1. c-silicon, Tc in an interstitial position (Tc_i), charge 0, spin 1/2, about D2d symmetry, nucleus: Si with 4 Si at 2.35 to 2.36 Å, 4.52 Å from the atom with the most spin, mean of 8 alike: r2SCAN on HSE06 geometries (remark: sensitive to the k-mesh; the isotropic part lacks core polarization) isotropic ²⁹Si hyperfine coupling a -18.6 MHz, axial ²⁹Si hyperfine coupling b (A∥ = a + 2b) -0.79 MHz
2. β-silicon nitride, substitutional Ge impurity at the Si site (Ge_Si), charge -1, spin 1/2, about Cs symmetry, nucleus: Si with 4 N at 1.65 to 1.74 Å, 3.03 Å from the atom with the most spin, mean of 2 alike: PBEsol on HSE06 geometries (remark: this charge is never the stable one; the isotropic part lacks core polarization) isotropic ²⁹Si hyperfine coupling a -41.3 MHz, axial ²⁹Si hyperfine coupling b (A∥ = a + 2b) -4.28 MHz
3. alpha-quartz silica, substitutional B impurity at the Si site paired with F in an interstitial position (B_Si–F_i), charge -1, spin 1/2, about C1 symmetry, nucleus: Si with 5 O at 1.64 to 1.84 Å, 1.84 Å from the atom with the most spin: HSE06 (remark: the isotropic part lacks core polarization) isotropic ²⁹Si hyperfine coupling a 55.5 MHz, axial ²⁹Si hyperfine coupling b (A∥ = a + 2b) -2.07 MHz
4. 4H-silicon carbide, substitutional F impurity at the C site paired with a substitutional N impurity at the C site (F_C–N_C), 4H polytype, charge +1, spin 1/2, on the hexagonal site of C and the quasi-cubic site of C, about C1 symmetry, nucleus: Si with 3 C at 1.87 to 1.99 Å, 3.11 Å from the atom with the most spin: PBEsol on HSE06 geometries (remark: this charge is never the stable one; rough, as it's sensitive to the k-mesh; the isotropic part lacks core polarization) isotropic ²⁹Si hyperfine coupling a 16.5 MHz, axial ²⁹Si hyperfine coupling b (A∥ = a + 2b) -3.89 MHz
5. sinoite (disilicon dinitride oxide), substitutional P impurity at the Si site (P_Si), charge 0, spin 1/2, about C1 symmetry, nucleus: Si with 1 O at 1.65 Å and 3 N at 1.72 to 1.73 Å, 3.02 Å from the atom with the most spin: DD-PBE0 on HSE06 geometries (remark: this charge is never the stable one; the isotropic part lacks core polarization) isotropic ²⁹Si hyperfine coupling a 6.52 MHz, axial ²⁹Si hyperfine coupling b (A∥ = a + 2b) -0.92 MHz